Calculated properties

Formula	Space group	System	Functional	Remark	E_surf [J/m²]
Rb2PtTe2	Immm	(100) surface, 8.0 Å film	r2SCAN+SOC	-	0.70
Al1 N1 V2	P6_3/mmc	(11-20) face, 5.7 Å thin film	r²SCAN	-	2.50
Fe1 Ga3 Mg2	Cmcm	(010) face, 8.5 Å thin film	HSE06	doubtful: it includes the strain energy of another functional's geometry	1.08
ordered MgSe0.8Te0.2	I-4m2	(100) face, 8.6 Å thin film	PET-MAD-S 1.6 (machine-learned potential)	-	0.50
C1 Sc3	R-3m	(11-20) face, 8.2 Å thin film	r²SCAN	-	1.59
Cu2 Ge1 Hg1 S1 Te3	Cm	(010) face, 4.2 Å thin film	SCAN+rVV10	doubtful: it includes the strain energy of another functional's geometry	0.45
Fe1 Ga1 Zr4	P4/mcc	(110) face, 9.1 Å thin film	HSE06	doubtful: it includes the strain energy of another functional's geometry	1.47
MgHg4STe4	I-4m2	(100) surface, 4.5 Å film	SG4	doubtful: it includes the strain energy of another functional's geometry	0.14
Rh1 Sn1 Te1	P2_1/c	(010) face, 9.9 Å thin film	PET-OMAD-S+D3(BJ) (machine-learned potential)	-	1.61
Al2 Au5 Zn2	C2/m	(001) face, 15.5 Å thin film	PBEsol	doubtful: the cells may differ in a second way, such as a distortion that only some of them made, so their differences needn't come from the stated change	0.81
Cs1 K1 S1	P4/nmm	(100) face, 12.6 Å thin film	r²SCAN	-	0.28
C1 N3 Zr4	P-3m1	(11-20) face, 8.0 Å thin film	HISS	doubtful: it includes the strain energy of another functional's geometry	2.86
Mg1 Y2	Cmcm	(001) face, 8.1 Å thin film	r2SCAN+D3(BJ)-ATM	-	1.14
TiVMoCo	F-43m	(110) surface, 8.4 Å film	MACE-MPA-0 (machine-learned potential)	-	2.35
Al1 Ga1 Se4 Sr1	P4/nbm	(101) face, 9.6 Å thin film	r²SCAN	-	0.60
Mg2Zn3S4Se	Cm	(010) surface, 3.9 Å film	HSE06	-	0.40